With r²SCAN, we obtain for Mg2LaTaO6 [R-3, No. 148] (uniaxially strained by +3% along [11-20], zero transverse strain) (remark: doubtful) a hole mass (harmonic mean over directions) of 2.714 m_e. With GGA-PBEsol, we obtain for Al7PAs4Sb2 [R3m] (remark: doubtful: the gap is so narrow that the bands may be inverted) a hole mass (harmonic mean over directions) of 0.281 m_e. With r2SCAN+D3(BJ), we obtain for C6H8N8O8 [C2/m] (at 6 GPa) a hole mass (harmonic mean over directions) of 0.939 m_e. With r²SCAN, we obtain for K4Na2PBi [P-6m2, No. 187] a hole mass (harmonic mean over directions) of 0.425 m_e, a shear modulus (Hill average) of 10.24 GPa, a Young's modulus (Hill average) of 25.45 GPa, an elastic constant C11 of 33.00 GPa and an elastic constant C12 of 11.48 GPa. Calculations on C34H20F4O2 [P-1, No. 2] (under an applied pressure of 6 GPa) with PBEsol+D3(BJ) (remark: doubtful) yield a hole mass (harmonic mean over directions) of 1.504 m_e. Calculations on Cs2N3I [P4/mbm, No. 127] with TASK (remark: doubtful) yield a hole mass (harmonic mean over directions) of 5.489 m_e. Calculations on Cs2Eu2AsSb [P4mm, No. 99] with r²SCAN (remark: doubtful: the gap is so narrow that the bands may be inverted) yield a hole mass (harmonic mean over directions) of 7.306 m_e. Calculations on SrTiV2O8 [P-3m1] with r²SCAN (remark: doubtful) yield a hole mass (harmonic mean over directions) of 2.078 m_e.